a-SiO2 (4.1 OH/nm²), reaction CoCp(CO)2 → Co(C5H5)(CO)* + CO (CoCp(CO)2 = dicarbonyl(cyclopentadienyl)cobalt) at a full inhibitor layer of acetic acid (bound by AcOH + OH* → C2H3O2* + H2O; 3.4 per nm²), 1.45 nm² cell | r2SCAN+rVV10 (remark: not checked against measurements; from a constrained structure, not a true saddle; one patch of a glass that a learned potential made; the slab has a lower form) | apparent activation energy relative to the separated reactants 1.75 eV | barrier height measured from the adsorbed state 2.43 eV | increase in TS energy caused by the inhibitor, relative to the uninhibited surface, each at its best site 0.49 eV
a-HfO2 (6.7 OH/nm²), reaction O-H* + Hf(OiPr)4 → O-Hf(OiPr)3* + iPrOH (Hf(OiPr)4 = tetraisopropoxohafnium) at a full inhibitor layer of (dimethylamino)trimethylsilane (bound by SiMe3(NMe2) + H* → SiC3H9* + C2H7N; 2.5 per nm²), 1.19 nm² cell | HSE06-D3(BJ)//r2SCAN+rVV10 (remark: not checked against measurements; a surface atom is drawn up, over an unknown barrier; one patch of a glass that a learned potential made; the top may be a constrained point on the way into the layer) | apparent activation energy relative to the separated reactants 0.18 eV | increase in TS energy caused by the inhibitor, relative to the uninhibited surface, each at its best site 2.88 eV
bare TiN(100), reaction Ru(EtCp)(NC4H4) → C11H12NRu* + H* (by C-H scission, on the surface's metal atoms; Ru(EtCp)(NC4H4) = (ethylcyclopentadienyl)(pyrrolyl)ruthenium) at a full inhibitor layer of aniline (bound by aniline → C6H6N* + ½ H2; 4.5 per nm²), less one molecule per cell,, 1.78 nm² cell | optB88-vdW//r2SCAN+rVV10 (remark: not checked against measurements) | apparent activation energy relative to the separated reactants 0.30 eV | barrier height measured from the adsorbed state 1.06 eV | increase in TS energy caused by the inhibitor, relative to the uninhibited surface, each at its best site 0.88 eV
bare copper(111), reaction Ru(chd)(CO)3 → Ru(chd)(CO)2* + CO* (Ru(chd)(CO)3 = tricarbonyl(1,3-cyclohexadiene)ruthenium) at a full inhibitor layer of 3-hexyne (bound by hexyne → C6H9* + ½ H2; 2.7 per nm²), 1.48 nm² cell | r2SCAN+rVV10 (remark: not checked against measurements) | apparent activation energy relative to the separated reactants 1.09 eV | barrier height measured from the adsorbed state 1.62 eV | increase in TS energy caused by the inhibitor, relative to the uninhibited surface, each at its best site 2.14 eV | reaction energy from the separated reactants to the adsorbed products 0.07 eV
a-Al2O3 (7.2 OH/nm²), reaction O-H* + ZnEt2 → O-ZnEt* + C2H6 (ZnEt2 = diethylzinc) at a full inhibitor layer of (dimethylamino)trimethylsilane (bound by SiMe3(NMe2) + H* → SiC3H9* + C2H7N; 2.7 per nm²), 1.11 nm² cell | HSE06-D3(BJ)//r2SCAN+rVV10 (remark: not checked against measurements; one patch of a glass that a learned potential made; the slab has a lower form) | apparent activation energy relative to the separated reactants 0.00 eV | barrier height measured from the adsorbed state 0.80 eV | increase in TS energy caused by the inhibitor, relative to the uninhibited surface, each at its best site 0.64 eV | reaction energy from the separated reactants to the adsorbed products -1.63 eV | ΔE, separated reactants → separated products -1.38 eV
bare W(110), reaction Al(iBu)3 → Al(iBu)2* + iBu* (Al(iBu)3 = triisobutylaluminium) at a full inhibitor layer of (dimethylamino)trimethylsilane (bound by SiMe3(NMe2) → SiC5H14N* + ½ H2; 2.0 per nm²), less one molecule per cell,, 1.48 nm² cell | r2SCAN+rVV10 (remark: not checked against measurements; from a constrained structure, not a true saddle) | apparent activation energy relative to the separated reactants -2.03 eV | increase in TS energy caused by the inhibitor, relative to the uninhibited surface, each at its best site 1.00 eV
bare ruthenium(0001), reaction C7H18NSi* + H2O → SiMe3(NEt2) + OH* at a full inhibitor layer of (diethylamino)trimethylsilane (bound by SiMe3(NEt2) → SiC7H18N* + ½ H2; 1.9 per nm²), 1.57 nm² cell | rev-vdW-DF2//r2SCAN+rVV10 (remark: r2SCAN+rVV10 missed its lab check on layers' densities and losses) | apparent activation energy relative to the separated reactants 0.69 eV | reaction energy from the separated reactants to the adsorbed products -0.41 eV
bare Mo(110), reaction C8H20NSi* + H2 → SiMe2(nBu)(NMe2) + H* at a full inhibitor layer of butyl(dimethylamino)dimethylsilane (bound by SiMe2(nBu)(NMe2) → SiC8H20N* + ½ H2; 2.0 per nm²), 1.54 nm² cell | rev-vdW-DF2//r2SCAN+rVV10 (remark: r2SCAN+rVV10 missed its lab check on layers' densities and losses; a barrierless path may exist; a higher saddle may lie on the way) | apparent activation energy relative to the separated reactants 0.05 eV | greatest barrier out of a local minimum on the reaction path 1.33 eV
hydroxylated (0001) surface of hexagonal La2O3 with 10.0 OH groups per nm², reaction O-H* + HfCl4 → O-HfCl3* + HCl at a full inhibitor layer of butanethiol (bound by BuSH + OH* → C4H9S* + H2O; 5.8 per nm²), 1.20 nm² cell | HSE06-D3(BJ)//r2SCAN+rVV10 (remark: not checked against measurements; a higher saddle may lie on the way; from a constrained structure, not a true saddle; other bonds change too; the slab has a lower form; the surface has many forms, and lower ones may exist) | apparent activation energy relative to the separated reactants 1.45 eV | barrier height measured from the adsorbed state 1.87 eV | increase in TS energy caused by the inhibitor, relative to the uninhibited surface, each at its best site 4.19 eV